Simulation summary

At the harmonic transition-state theory on optB88-vdW//rev-vdW-DF2 level, the reaction Ru(CH2CHCH2)2(cod)* → Ru(cyclo[CCH2CH2CHCHCH2CH2CH])(CH2CHCH2)2* + H* on Ru(0001) precovered with 1.9 CH2CHCH2 per nm² (1.59 nm² cell, cod: 1,5-cyclooctadiene) (remark: the same calculation in rev-vdW-DF2 missed its lab check on clean surfaces' barriers; the barrier may be too high, as the path starts above the reactants' lowest state; may be too fast, as any rise to the separated fragments isn't counted) shows a log10(k_1/s⁻¹), forward step, T = 200 °C of -0.4, a log10(k_1/s⁻¹), forward step, T = 300 °C of 1.9 and a log10(k_1/s⁻¹), forward step, T = 400 °C of 3.6.
According to harmonic transition-state theory on r²SCAN+rVV10//rev-vdW-DF2, the dissociation of adsorbed CCH2CHCC into adsorbed CCHCHCC and H on Ir(100) (remark: the same calculation in rev-vdW-DF2 missed its lab check on barriers) has a log10(k_1/s⁻¹), forward step, T = 200 °C of 5.6, a log10(k_1/s⁻¹), forward step, T = 300 °C of 6.9, a log10(k_1/s⁻¹), forward step, T = 400 °C of 7.9 and a log10 k_b (s⁻¹ per site, unit coverages) at 300 °C of 3.2.
At the harmonic transition-state theory on optB88-vdW//rev-vdW-DF2 level, the reaction Hf(N(CH3)2)3(Cp)* → Hf(cyclo[CCHCHCHCH])(N(CH3)2)3* + H* on Hf/N-terminated HfN(100) (remark: the same calculation in rev-vdW-DF2 missed its lab check on barriers) shows a log10(k_1/s⁻¹), forward step, T = 200 °C of 6.5, a log10(k_1/s⁻¹), forward step, T = 300 °C of 7.7, a log10(k_1/s⁻¹), forward step, T = 400 °C of 8.5 and a base-10 logarithm of the reactive sticking coefficient at 300 °C of 0.0.
At the harmonic transition-state theory on r²SCAN+rVV10//rev-vdW-DF2 level, N2O* → N2* + O* on Rh(111) with 9.9 × 10¹⁴ O atoms/cm² present beforehand (cell cross-section 1.01 nm^2) (remark: the same calculation in rev-vdW-DF2 missed its lab check on clean surfaces' barriers; the barrier may be far too high, as the path may not begin at the reactant's lowest pose; the layer rearranges into a higher form than its reference, and a lower one may exist; the search may have missed a lower arrangement of the layer; the slab's lower magnetic state isn't used) shows a log10(k_1/s⁻¹), forward step, T = 200 °C of 0.0, a log10(k_1/s⁻¹), forward step, T = 300 °C of 1.9, a log10(k_1/s⁻¹), forward step, T = 400 °C of 3.2 and a log10 of the reactive sticking probability at 300 °C, assuming no blocking by the layer of -9.9.
At the harmonic transition-state theory on r²SCAN+rVV10//rev-vdW-DF2 level, the reaction AlCpI2* → AlI2* + (Cp)* on Al-terminated Ni2Al3(10-11) (remark: the same calculation in rev-vdW-DF2 missed its lab check on barriers; an adsorbate's ring lies on the surface, and has nearly left its metal) shows a log10(k_1/s⁻¹), forward step, T = 200 °C of 8.3, a log10(k_1/s⁻¹), forward step, T = 300 °C of 9.2 and a log10(k_1/s⁻¹), forward step, T = 400 °C of 9.8.
According to harmonic transition-state theory on r²SCAN+rVV10//rev-vdW-DF2, the dissociation of adsorbed SiH3N(CH3)2 into adsorbed SiH2N(CH3)2 and H on the Co/Si-terminated CoSi2(110) surface (remark: the same calculation in rev-vdW-DF2 missed its lab check on barriers; an adsorbed state has a lower form, perhaps behind a barrier; it probably has a faster way to split; DFT didn't follow the whole path) has a log10(k_1/s⁻¹), forward step, T = 200 °C of 10.2, a log10(k_1/s⁻¹), forward step, T = 300 °C of 10.5 and a log10(k_1/s⁻¹), forward step, T = 400 °C of 10.8.
At the harmonic transition-state theory on RPBE//rev-vdW-DF2 level, the reaction Ni(Me-amd)2* → Ni(CH3NC(CH3)NCH2)(Me-amd)* + H* on Ni/Si-terminated NiSi(111) precovered with 3.9 I per nm² (1.54 nm² cell, Me-amd: N,N'-dimethylacetamidinate) (remark: the surface itself rearranges; the layer rearranges into a higher form than its reference, and a lower one may exist; an adsorbed state may be short-lived; it may split as it lands; the barrier may be far too high, as the path may not begin at the reactant's lowest pose; may be too fast, as any rise to the separated fragments isn't counted) shows a log10(k_1/s⁻¹), forward step, T = 200 °C of 0.0, a log10(k_1/s⁻¹), forward step, T = 300 °C of 2.1 and a log10(k_1/s⁻¹), forward step, T = 400 °C of 3.6.
At the harmonic transition-state theory on optB88-vdW//rev-vdW-DF2 level, *HCOOH → *CHOH + *O on (CH3)3CN*-precovered Mo(110), 2.9 (CH3)3CN* nm⁻² (cell cross-section 1.75 nm^2) (remark: the same calculation in rev-vdW-DF2 missed its lab check on clean surfaces' barriers) shows a log10(k_1/s⁻¹), forward step, T = 200 °C of 9.8, a log10(k_1/s⁻¹), forward step, T = 300 °C of 10.4, a log10(k_1/s⁻¹), forward step, T = 400 °C of 10.8 and a log10 k_b (s⁻¹ per site, unit coverages) at 300 °C of -3.3.
At the harmonic transition-state theory on rev-vdW-DF2 level, the reaction Al(CH3)(Cp)* → Al(CH3)* + (Cp)* on Al/Cu-terminated η2-CuAl(001) (axes b < c < a) (remark: this method missed its lab check on barriers; the saddle has no imaginary mode on a rigid slab) shows a log10(k_1/s⁻¹), forward step, T = 200 °C of 12.0, a log10(k_1/s⁻¹), forward step, T = 300 °C of 12.2, a log10(k_1/s⁻¹), forward step, T = 400 °C of 12.3 and a log10 k_b (s⁻¹ per site, unit coverages) at 300 °C of 7.8.
According to harmonic transition-state theory on optB88-vdW//rev-vdW-DF2, CH3NC(CH)N* dissociating to CH3NCCH* + N* on Al/Cu-terminated θ-CuAl2(101) (remark: the same calculation in rev-vdW-DF2 missed its lab check on barriers; the surface itself rearranges) has a log10(k_1/s⁻¹), forward step, T = 200 °C of 2.8, a log10(k_1/s⁻¹), forward step, T = 300 °C of 4.8, a log10(k_1/s⁻¹), forward step, T = 400 °C of 6.2 and a log10 k_b (s⁻¹ per site, unit coverages) at 300 °C of 8.4.
According to harmonic transition-state theory on r²SCAN+rVV10//rev-vdW-DF2, the reaction Sc(N(CH3)2)* → Sc* + N(CH3)2* on Sc/Si-terminated ScSi(010) (axes c < a < b) (remark: the same calculation in rev-vdW-DF2 missed its lab check on barriers; only an estimate, as no saddle converged) has a log10(k_1/s⁻¹), forward step, T = 200 °C of 0.3, a log10(k_1/s⁻¹), forward step, T = 300 °C of 2.3, a log10(k_1/s⁻¹), forward step, T = 400 °C of 3.8 and a log10 k_b (s⁻¹ per site, unit coverages) at 300 °C of 11.2.
According to harmonic transition-state theory on r²SCAN+rVV10//rev-vdW-DF2, the reaction CH3CH(CH2)CH3* → CH3C(CH2)CH3* + H* on Al-terminated NiAl(100) (remark: the same calculation in rev-vdW-DF2 missed its lab check on barriers; the barrier may be too low, as DFT didn't follow the whole path) has a log10(k_1/s⁻¹), forward step, T = 200 °C of 5.7, a log10(k_1/s⁻¹), forward step, T = 300 °C of 7.0, a log10(k_1/s⁻¹), forward step, T = 400 °C of 7.9 and a log10 k_b (s⁻¹ per site, unit coverages) at 300 °C of 3.8.
According to harmonic transition-state theory on r²SCAN+rVV10//rev-vdW-DF2, WF6(a) → WF5(a) + F(a) on Si-terminated t-WSi2(112) predosed to a coverage of 4.8 I atoms/nm² (cell cross-section 1.24 nm^2) (remark: the same calculation in rev-vdW-DF2 missed its lab check on clean surfaces' barriers; the surface itself rearranges; the layer rearranges into a higher form than its reference, and a lower one may exist; the barrier may be far too high, as the top wasn't joined to the reactant; no saddle, as the path falls straight to the products; may be too fast, as any rise to the separated fragments isn't counted) has a log10(k_1/s⁻¹), forward step, T = 200 °C of 5.0, a log10(k_1/s⁻¹), forward step, T = 300 °C of 6.2, a log10(k_1/s⁻¹), forward step, T = 400 °C of 7.0 and a log10 of the reactive sticking probability at 300 °C, assuming no blocking by the layer of -7.1.
At the harmonic transition-state theory on rev-vdW-DF2 level, CH3NH* → CH3N* + H* on the Mo/Si-terminated (110) surface of tetragonal MoSi2 (remark: this method missed its lab check on barriers) shows a log10(k_1/s⁻¹), forward step, T = 200 °C of 4.5, a log10(k_1/s⁻¹), forward step, T = 300 °C of 6.1, a log10(k_1/s⁻¹), forward step, T = 400 °C of 7.2 and a log10 k_b (s⁻¹ per site, unit coverages) at 300 °C of 0.0.
At the harmonic transition-state theory on RPBE//rev-vdW-DF2 level, the elementary step *SiH3N(CH3)2 → *SiH2N(CH3)2 + *H on Si-terminated C54-TiSi2(111) in the presence of 3.7 preadsorbed N(CH3)2 per nm² (cell cross-section 1.36 nm^2) (remark: an adsorbed state may be short-lived; it may split as it lands; the layer rearranges into a higher form than its reference, and a lower one may exist; may be too fast, as any rise to the separated fragments isn't counted; the reactant is unbound in this method, so this means little) shows a log10(k_1/s⁻¹), forward step, T = 200 °C of -3.2, a log10(k_1/s⁻¹), forward step, T = 300 °C of -0.9 and a log10(k_1/s⁻¹), forward step, T = 400 °C of 0.7.